With ωB97X-D3(BJ), we obtain for the gas-phase reaction Si(OCH3)3(CH2CH2CH3) + cyclo[CH2SiH2CH2SiH2] → Si(OCH3)2(CH2CH2CH3)(CH2SiH2CH2SiH2OCH3) (second reactant: a molecular model of a carbosilane ring of two Si; surface modeled: a low-k organosilicate) a ΔrS(298 K, 1 bar) of -167.7 J/(mol K) and a change in zero-point energy on reaction of 6.2 kJ/mol.

With DFT-HSE06, we obtain for Na_i migration in cuprite Cu2O (path: the lowest for long-range travel, charge +1) (remark: not checked against measurements) a lowest principal value of the migration dipole tensor, P_saddle − ⟨P_ground⟩ with the ground state averaged over its orientations (positive when it dilates the lattice) of -0.3 eV, an intermediate principal value of the saddle-point elastic dipole tensor relative to the orientation-averaged ground state (positive = expansive) of 0.0 eV and a largest principal value of the saddle-point elastic dipole tensor relative to the orientationally averaged ground-state dipole tensor (positive for lattice expansion) of 3.5 eV.

With transition-state theory on r²SCAN+rVV10, we obtain for the reaction Mo(CO)6 → Mo(CO)5* + CO* at a full inhibitor layer of trimethylamine (bound by NMe3 → C3H8N* + ½ H2; 3.4 per nm²), less one molecule per cell, on clean W(110) surface (1.48 nm² cell, gas at 10 Pa) (remark: not checked against measurements; an upper limit; the inhibitors move aside, over an unknown barrier; with estimated vibrations) a log10 of the reactive sticking coefficient at 250 °C of 0.0.

With PBEsol (partly with r²SCAN force constants) + T-matrix and Boltzmann transport, we obtain for a vacancy on the Hf sublattice of monoclinic HfO2 (P21/c) (charge -4, no free-carrier scattering, 1e20 defects/cm³, averaged over directions) (remark: the same calculation in r2SCAN missed its lab check on dopants that give free carriers; the defect's scattering is probably a little low; the change in the bonds probably reaches beyond the atoms calculated; the host's anharmonic force constants fit less well than usual; a lower structure may have been missed; this charge state may not be the stable one) a phonon thermal conductivity kph at 300 K for a Casimir length of 20 nm of 3.97 W m⁻¹ K⁻¹, a phonon thermal conductivity kph at 300 K for a Casimir length of 100 nm of 5.41 W m⁻¹ K⁻¹ and a phonon thermal conductivity kph at 300 K for a Casimir length of 1000 nm of 7.15 W m⁻¹ K⁻¹.

Calculations on the reaction CH3C(CH3)N* → CH3C(CH2)N* + H* on Si-terminated Mo3Si(110) with optB88-vdW//rev-vdW-DF2 (remark: the same calculation in rev-vdW-DF2 missed its lab check) yield a forward barrier Ea,fwd, referenced to the adsorbed reactant of 1.04 eV.

Calculations on an O atom (bonded to 1 In and 2 Zn; 3.46 Å from the defect) at an O vacancy (charge 0; the missing O was bonded to 1 Ga and 2 Zn; nearest metals Ga at 1.6 Å, Zn at 1.7 Å, Zn at 1.7 Å, Zn at 3.0 Å and Zn at 3.2 Å) in amorphous oxide with a metal composition of In:Ga:Zn = 5:1:3 with HSE06 on r²SCAN geometries (remark: such values missed their lab check; a learned potential made the glass) yield an oxygen-17 quadrupolar coupling C_Q of -2.06 MHz.

Calculations on an F atom (bonded to Si of the surface; one of 3 alike) of reacted NF3 (split into N (on Ni and Si) and 3 × F (on Si)) on clean (010) face of orthorhombic NiSi (Pnma, shortest axis b) (coverage 0.89 per nm²) with PBEsol ΔSCF on r²SCAN+rVV10 geometries (remark: its lab check passed, but had no case like this; the thin slab distorts; the surface is metastable, as it has a lower form; other products may be lower) yield a F 1s core-level binding energy (CLBE, Fermi-level reference, aligned to one measured peak) of 685.01 eV.

With PBE0-D3(BJ)/SMD//B3LYP-D4, we obtain for Si-Si bond oxidation in an aqueous medium with HO2⁻ as the oxidant (silicon represented by a Si(SiH3)2(OH)-SiH3 cluster) (3 further explicit waters, etchant at 1 mol/L, multistep oxidation) (remark: this method missed its lab check) a free energy of the pre-reaction complex with respect to the isolated reactants at 25 °C of -18.8 kJ/mol, a relative Gibbs energy of TS1 (Si-O formation, 25 °C, separated reactants taken as zero) of 23.0 kJ/mol, a Gibbs free energy of the intermediate (adduct) relative to the separated reactants at 25 °C of 7.2 kJ/mol, a Gibbs energy at 25 °C of the second activated complex (formation of Si–O, scission of Si–Si and O–O, transfer of hydrogen) taking the separated reactants as zero of 8.9 kJ/mol and a relative Gibbs energy of the post-reaction complex (25 °C, separated reactants as zero) of -507.5 kJ/mol.

With r²SCAN+rVV10, we obtain for Al0.67Sc0.33N:Ca (layered hexagonal, planarity enforced, Ca = 18.8% of cations, compensating V_N = 6.25% of N sites) (stress-free, one quasi-random Al23Sc16Ca9N45 cell) an average effective coordination number of Al of 4.0, a mean Al bond length of 1.956 angstrom, an average effective coordination number of Sc of 4.5, a mean Sc bond length of 2.122 angstrom, an average effective coordination number of Ca of 4.2 and a mean Ca bond length of 2.312 angstrom.

With ωB97M-V with measured sublimation enthalpies and rev-vdW-DF2's formation energy of the solid, we obtain for the reaction 2 RuCl4(g) + 17 SiH2Cl2(g) → Ru2Si3(s) + 14 SiHCl3(g) + 10 H2(g) (remark: this method missed its lab check) a ΔH_298K for the reaction of -16.46 eV.

Calculations on SiH2F2_ad → SiHF2_ad + H_ad on RhSi(011) (MnP-type, Si-terminated, axes b < a < c) with optB88-vdW//rev-vdW-DF2 (remark: the same calculation in rev-vdW-DF2 missed its lab check; the barrier may be too low, as DFT didn't follow the whole path) yield a forward barrier Ea,fwd, referenced to the adsorbed reactant of 0.02 eV and a transition-state energy relative to the gas-phase reactant of -0.48 eV.

Calculations on Cl at an interstitial site in amorphous Ga-Zn oxide (Ga:Zn = 1:1 at. ratio) (at a site where it rests at charge -1 as a chloride ion, with Cl bonded to Zn at 2.39 Å, Zn at 2.46 Å, Zn at 2.75 Å, Fermi level at the conduction band minimum, against ½Cl2) with HSE06 (relaxed in HSE06) (remark: a learned potential made the glass; not checked against measurements; one site in one model) yield a defect formation energy, q = -1 of -0.78 eV.

With LAK on r²SCAN geometries, we obtain for an O atom (bonded to 1 In and 2 Ga; 2.89 Å from the defect) at an O vacancy holding one H (charge -1; as H on metal; the missing O was bonded to 2 In and 2 Ga; nearest metals Ga at 1.9 Å, Ga at 2.4 Å, In at 2.5 Å, In at 2.6 Å and In at 2.7 Å) in non-crystalline In-Ga oxide of metal composition In:Ga = 1:2 (remark: such values missed their lab check; a learned potential made the glass; metals trap two of the electrons, and in HSE06 such forms are almost never as stable as charge +1) an oxygen-17 quadrupolar coupling C_Q of 5.31 MHz.

Calculations on the reaction Ru(tmm)(CO)3 → Ru(tmm)(CO)2* + CO (Ru(tmm)(CO)3 = tricarbonyl(trimethylenemethane)ruthenium) at a full inhibitor layer of (3-aminopropyl)triethoxysilane (bound by APTES + H* → SiC7H18NO2* + C2H6O; 1.4 per nm²) on amorphous SiO2 with 4.1 OH per 100 Å² of surface (1.45 nm² cell, gas at 10 Pa) with transition-state theory on HSE06-D3(BJ)//r²SCAN+rVV10 (remark: not checked against measurements; from a constrained structure, not a true saddle; one patch of a glass that a learned potential made; the slab has a lower form; with estimated vibrations) yield a log10 of the first-order rate constant for reaction of the adsorbed species, in s⁻¹, at 250 °C of -9.7.

Calculations on a Zn atom (neighbours O at 1.92, 2.12 and 2.13 Å; H at 1.72 Å; nearest metal Zn at 2.97 Å; 1.72 Å from the defect) at an O vacancy holding one H (charge -1; as H on metal; the missing O was bonded to 2 In and 2 Zn; nearest metals In at 1.7 Å, Zn at 1.9 Å, Zn at 2.0 Å, Zn at 2.6 Å and Zn at 3.3 Å) in amorphous In-Ga-Zn oxide (In:Ga:Zn = 1:1:2) with HSE06 on r²SCAN geometries (remark: such values missed their lab check; a learned potential made the glass; it may ionize in a larger cell; metals trap two of the electrons, and in HSE06 such forms are almost never as stable as charge +1; includes a lasting rearrangement of the glass) yield a ⁶⁷Zn NMR quadrupolar coupling parameter C_Q of -24.3 MHz and an electric-field-gradient (EFG) asymmetry η of 0.25.

Calculations on W on Ga's site near the interface of amorphous SiO2 on amorphous InGaZnO4 (6.1 Å into the amorphous InGaZnO4 from interface 1) with DFT-r2SCAN (remark: one site in one model; one charge is only metastable; the glass itself may hold the carrier; includes a wider rearrangement of the stack; an unsure charge correction; the same calculation in HSE06 missed its lab check) yield an Et − Ev (+3/+2), a-InGaZnO4 of 1.85 eV.